Calculated properties

compound  symmetry  method  result
Mn(SeO3)2  No. 14  r2SCAN+U  rms displacement along one axis at 0 K (Mn) 0.037 Å; rms displacement along one axis at 0 K (Se) 0.039 Å; rms displacement along one axis at 0 K (O) 0.058 Å
wurtzite-stannite Cu2MnGeS4  -  r2SCAN meta-GGA  rms displacement along one axis at 0 K (Cu) 0.053 Å; rms displacement along one axis at 0 K (Mn) 0.051 Å; rms displacement along one axis at 0 K (Ge) 0.041 Å; rms displacement along one axis at 0 K (S) 0.051 Å
tetragonal BaNi2As2  I4/mmm  r2SCAN meta-GGA  rms displacement along one axis at 0 K (Ba) 0.040 Å; rms displacement along one axis at 0 K (Ni) 0.050 Å; rms displacement along one axis at 0 K (As) 0.045 Å
MoTeSe  No. 160  r2SCAN+rVV10  rms displacement along one axis at 0 K (Mo) 0.033 Å; rms displacement along one axis at 0 K (Te) 0.034 Å; rms displacement along one axis at 0 K (Se) 0.038 Å
CuMo2SbO8  No. 15  r2SCAN meta-GGA  rms displacement along one axis at 0 K (Cu) 0.049 Å; rms displacement along one axis at 0 K (Mo) 0.033 Å; rms displacement along one axis at 0 K (Sb) 0.035 Å; rms displacement along one axis at 0 K (O) 0.058 Å
CsHoZnSe3  No. 63  r2SCAN+rVV10  rms displacement along one axis at 0 K (Cs) 0.049 Å; rms displacement along one axis at 0 K (Ho) 0.036 Å; rms displacement along one axis at 0 K (Zn) 0.049 Å; rms displacement along one axis at 0 K (Se) 0.043 Å
CdSiN2  No. 33  r2SCAN meta-GGA  rms displacement along one axis at 0 K (Cd) 0.036 Å; rms displacement along one axis at 0 K (Si) 0.039 Å; rms displacement along one axis at 0 K (N) 0.050 Å
AcHS  P63/mmc  r2SCAN meta-GGA  rms displacement along one axis at 0 K (Ac) 0.030 Å; rms displacement along one axis at 0 K (H) 0.140 Å; rms displacement along one axis at 0 K (S) 0.052 Å
LaRh2Si2  No. 139  r2SCAN meta-GGA  rms displacement along one axis at 0 K (La) 0.034 Å; rms displacement along one axis at 0 K (Rh) 0.033 Å; rms displacement along one axis at 0 K (Si) 0.048 Å
Sn3O4  P21/c  r2SCAN+rVV10  rms displacement along one axis at 0 K (Sn) 0.035 Å; rms displacement along one axis at 0 K (O) 0.058 Å
Cu2MoSe4  No. 111  r2SCAN+rVV10  rms displacement along one axis at 0 K (Cu) 0.049 Å; rms displacement along one axis at 0 K (Mo) 0.036 Å; rms displacement along one axis at 0 K (Se) 0.045 Å
LaSiO3F  No. 190  r2SCAN meta-GGA  rms displacement along one axis at 0 K (La) 0.034 Å; rms displacement along one axis at 0 K (Si) 0.041 Å; rms displacement along one axis at 0 K (O) 0.059 Å; rms displacement along one axis at 0 K (F) 0.062 Å
PdAu2O4  No. 130  r2SCAN meta-GGA  rms displacement along one axis at 0 K (Pd) 0.031 Å; rms displacement along one axis at 0 K (Au) 0.027 Å; rms displacement along one axis at 0 K (O) 0.055 Å
MgCd4O5  No. 87  r2SCAN meta-GGA  rms displacement along one axis at 0 K (Mg) 0.056 Å; rms displacement along one axis at 0 K (Cd) 0.036 Å; rms displacement along one axis at 0 K (O) 0.060 Å
orthorhombic ZnAs  -  r2SCAN meta-GGA  rms displacement along one axis at 0 K (Zn) 0.049 Å; rms displacement along one axis at 0 K (As) 0.041 Å
SrSnB2S6  No. 148  r2SCAN meta-GGA  rms displacement along one axis at 0 K (Sr) 0.049 Å; rms displacement along one axis at 0 K (Sn) 0.039 Å; rms displacement along one axis at 0 K (B) 0.062 Å; rms displacement along one axis at 0 K (S) 0.060 Å
YFeSi  No. 129  r2SCAN meta-GGA  rms displacement along one axis at 0 K (Y) 0.038 Å; rms displacement along one axis at 0 K (Fe) 0.044 Å; rms displacement along one axis at 0 K (Si) 0.050 Å
CrAsSe3  No. 62  r2SCAN+rVV10  rms displacement along one axis at 0 K (Cr) 0.043 Å; rms displacement along one axis at 0 K (As) 0.048 Å; rms displacement along one axis at 0 K (Se) 0.043 Å
Ni7Pt  No. 225  r2SCAN meta-GGA  rms displacement along one axis at 0 K (Ni) 0.040 Å; rms displacement along one axis at 0 K (Pt) 0.027 Å
Sr3Bi2Se6  No. 166  r2SCAN+rVV10  rms displacement along one axis at 0 K (Sr) 0.042 Å; rms displacement along one axis at 0 K (Bi) 0.038 Å; rms displacement along one axis at 0 K (Se) 0.045 Å
RbCeTe2  No. 166  r2SCAN+rVV10  rms displacement along one axis at 0 K (Rb) 0.054 Å; rms displacement along one axis at 0 K (Ce) 0.039 Å; rms displacement along one axis at 0 K (Te) 0.042 Å
NbO2  No. 88  r2SCAN meta-GGA  rms displacement along one axis at 0 K (Nb) 0.031 Å; rms displacement along one axis at 0 K (O) 0.055 Å
Co3Ni4  No. 139  r2SCAN meta-GGA  rms displacement along one axis at 0 K (Co) 0.039 Å; rms displacement along one axis at 0 K (Ni) 0.038 Å
3R-AgCrO2  -  r2SCAN+U  rms displacement along one axis at 0 K (Ag) 0.039 Å; rms displacement along one axis at 0 K (Cr) 0.035 Å; rms displacement along one axis at 0 K (O) 0.050 Å